tetragonal Cs2 H5 In1 (P4/mmm), uniaxial strain ε = -1% along [110] / r²SCAN / electron band mass: 0.42 m₀
rhombohedral Au2 Ga1 Ru1 Sc4 (R3̄m) / PBEsol+DMFT / largest persistent d-electron local moment in the paramagnet: 0.045 μB / maximum equal-time d-shell moment: 1.455 μB / quasiparticle mass enhancement: 1.019
monoclinic ordered GeS₀.₄Se₁.₆ (C2/m) / r2SCAN+rVV10 / mean distance d_avg of the 6 nearest atoms from the Ge site: 2.528 angstrom
rhombohedral Bi3 Ga4 Sb1 (R3m) / PET-MAD-S 1.6 (machine-learned potential) / cell volume per atom: 31 A^3/atom